{"formula": "MnHf₄", "sg": "Ibam, no. 72", "case": "(001) plane strained biaxially by -0.5%", "xc": "PBEsol+DMFT", "largest lasting moment of a d shell in the paramagnet [μB]": 0.530, "largest instantaneous moment of a d shell [μB]": 2.024, "mass enhancement of the quasiparticles": 1.203}
{"formula": "Zn₁₀PdNi", "sg": "Imm2, no. 44", "case": "+0.75% uniaxial strain parallel to [010]", "xc": "PBEsol+DMFT", "largest lasting moment of a d shell in the paramagnet [μB]": 0.040, "largest instantaneous moment of a d shell [μB]": 0.872, "mass enhancement of the quasiparticles": 1.053}
{"formula": "LiHfRhGe", "sg": "F-43m", "xc": "PBEsol+DMFT", "largest lasting moment of a d shell in the paramagnet [μB]": 0.026, "largest instantaneous moment of a d shell [μB]": 1.198}
{"formula": "Cr₃NbCN₃", "sg": "P3m1, no. 156", "xc": "PBEsol+DMFT", "largest lasting moment of a d shell in the paramagnet [μB]": 0.593, "largest instantaneous moment of a d shell [μB]": 2.002, "mass enhancement of the quasiparticles": 1.528}
{"formula": "SnNi₉Fe₂", "sg": "P4/mmm, no. 123", "xc": "PBEsol+DMFT", "largest lasting moment of a d shell in the paramagnet [μB]": 2.545, "largest instantaneous moment of a d shell [μB]": 2.764}
{"formula": "CuBa₂O₂F₂", "sg": "I4/mmm, no. 139", "case": "P = 2 GPa", "xc": "PBEsol+DMFT", "largest lasting moment of a d shell in the paramagnet [μB]": 0.772, "largest instantaneous moment of a d shell [μB]": 0.907}
{"formula": "CrCs₂F₅", "sg": "P4/mmm, no. 123", "case": "with the lattice vectors of Cs₂MoF₅", "xc": "PBEsol+DMFT", "largest lasting moment of a d shell in the paramagnet [μB]": 2.933, "largest instantaneous moment of a d shell [μB]": 3.013}
{"formula": "VHfSi", "sg": "P4/nmm, no. 129", "xc": "PBEsol+DMFT", "largest lasting moment of a d shell in the paramagnet [μB]": 0.186, "largest instantaneous moment of a d shell [μB]": 1.836, "mass enhancement of the quasiparticles": 1.183}